First-principles data

formula	space group	system	method	remark	O 1s BE shift referenced to the same crystallographic site in the pristine host [eV]	O 1s XPS chemical shift vs. the mean of all oxygen sites in the defect-free crystal [eV]
hexagonal La2O3	P-3m1	Hf on La's site next to Hf on La's site, charge +2, on the O site with 4 La at 2.37 to 2.45 Å, atom: O with 2 Hf at 2.22 Å, 4 La at 2.66 to 3.25 Å and 3 O at 2.83 to 2.87 Å, 2.2 Å from the defect	PBEsol ΔSCF on r²SCAN geometries	such values missed their lab check	0.88	0.62